First-principles data

According to MACE-MPA-0 (machine-learned potential), monoclinic GeIn2Te4 (C2/m, No. 12) has a min. optical phonon freq. at Γ (imag. as negative) of 22.46 1/cm.

At the DFT (LDA) level, cubic C (Fd-3m, No. 227) (+1.2% axial strain in the [111] direction) shows a min. optical phonon freq. at Γ (imag. as negative) of 1284 1/cm, a one-third of the trace of the high-frequency dielectric tensor of 5.783, a polarization-averaged long-wavelength refractive index of 2.405 and a birefringence (ne − no) of 0.029. In the lab, unstrained C (diamond, Fd-3m) shows an electronic permittivity of 5.7 and a refractive index of 2.418 (at 589 nm, 298 K). In the lab, unstrained C (graphite, P63/mmc) shows a size of the birefringence of 0.5 (single crystal).

According to rVV10, monoclinic GePbS6Se2Zr2 (Cm, No. 8) (P = 6 GPa) has a min. optical phonon freq. at Γ (imag. as negative) of 45.28 1/cm.

At the PET-OMat-S (machine-learned potential) level, InCuSb (F-43m) shows a min. optical phonon freq. at Γ (imag. as negative) of 91.10 1/cm.

At the DFT-PBEsol level, tetragonal FGdO (P4/nmm, No. 129) shows a min. optical phonon freq. at Γ (imag. as negative) of 88.55 1/cm.

According to DFT-r2SCAN, trigonal CF2Sc2 (P-3m1, No. 164) has a min. optical phonon freq. at Γ (imag. as negative) of 183.6 1/cm, an average κL at room temperature of 15.38 W/m-K, a κ_lat ⊥ c at room temperature of 20.78 W/m-K and a κl,avg (300 K, no isotope scattering) of 15.38 W/m-K.

At the PET-OMat-S (machine-learned potential) level, LaNiGe (I41md) shows a min. optical phonon freq. at Γ (imag. as negative) of 60.45 1/cm.

According to DFT-r2SCAN, monoclinic Pb3S2Sn2Te3 (Cm, No. 8) has a min. optical phonon freq. at Γ (imag. as negative) of 18.72 1/cm.

At the DFT-r2SCAN level, hexagonal FrLuTe2 (P6_3/mmc, No. 194) shows a min. optical phonon freq. at Γ (imag. as negative) of 24.76 1/cm, a one-third of the trace of the high-frequency dielectric tensor of 6.044, a polarization-averaged long-wavelength refractive index of 2.458 and a birefringence (ne − no) of -0.181.

According to DFT-r2SCAN, trigonal AlBN2 (P3m1, No. 156) has a min. optical phonon freq. at Γ (imag. as negative) of 318.2 1/cm, an average κL at room temperature of 23.23 W/m-K, a κ_lat ⊥ c at room temperature of 17.31 W/m-K, a lattice thermal conductivity parallel to c (300 K) of 35.06 W/m-K and a κl,avg (300 K, no isotope scattering) of 23.38 W/m-K.

According to DFT-HSE06, tetragonal AgFeO2 (I-42d, No. 122) has a min. optical phonon freq. at Γ (imag. as negative) of 50.27 1/cm.

At the DFT-PBEsol level, rhombohedral CGeMo2 (R3m, No. 160) shows a min. optical phonon freq. at Γ (imag. as negative) of 136.6 1/cm, an e-ph resistivity at room temperature (I ∥ ab) of 36.50 μΩ-cm, a c-axis ρe-ph at room temperature of 57.53 μΩ-cm, an electron-phonon coupling strength λ of 1.015 and an electron MFP at room temperature of 2.503 nm.

At the DFT-PBEsol level, trigonal Pb2Se3Zn (P-3m1, No. 164) shows a min. optical phonon freq. at Γ (imag. as negative) of 29.14 1/cm.

At the GFN1-xTB (tight binding) level, orthorhombic GeSi2Sn3 (Imm2, No. 44) (ε_biax = -1.5% in the (001) plane) shows a min. optical phonon freq. at Γ (imag. as negative) of 21.30 1/cm.

According to HISS, orthorhombic PtTa (Pmma, No. 51) has a min. optical phonon freq. at Γ (imag. as negative) of 38.50 1/cm.

According to SevenNet-0 (machine-learned potential), orthorhombic Al4GaN5 (Immm, No. 71) has a min. optical phonon freq. at Γ (imag. as negative) of 168.3 1/cm.

At the BEEF-vdW level, cubic AsTa3 (Pm-3n, No. 223) (remark: doubtful) shows a min. optical phonon freq. at Γ (imag. as negative) of 82.37 1/cm.

At the N12 level, NbAsP (C2/m) (+1.2% shear strain between [001] and [010]) shows a min. optical phonon freq. at Γ (imag. as negative) of 146.8 1/cm.

According to DFT-PBEsol, orthorhombic As3Ga6P2Sb (Pmm2, No. 25) has a min. optical phonon freq. at Γ (imag. as negative) of 48.02 1/cm, an average κL at room temperature of 19.00 W/m-K and a κl,avg (300 K, no isotope scattering) of 19.32 W/m-K.

At the DFT-PBEsol level, rhombohedral BaIr2Ni (R3m, No. 160) shows a min. optical phonon freq. at Γ (imag. as negative) of 45.35 1/cm.

According to SevenNet-l3i5 (machine-learned potential), orthorhombic CaF6HgMg (Imm2, No. 44) has a min. optical phonon freq. at Γ (imag. as negative) of -60.11 1/cm.

According to DFT-r2SCAN, rhombohedral Ga2O5Zn2 (R3m, No. 160) (ε_biax = -1.5% in the (10-10) plane) has a min. optical phonon freq. at Γ (imag. as negative) of 61.38 1/cm.

According to PET-MAD-S 1.6 (machine-learned potential), tetragonal Al4GaRhSc (P4/mmm, No. 123) has a min. optical phonon freq. at Γ (imag. as negative) of 137.3 1/cm.

According to r²SCAN+D3(BJ), SnReS3Se (P3m1) has a min. optical phonon freq. at Γ (imag. as negative) of 21.16 1/cm.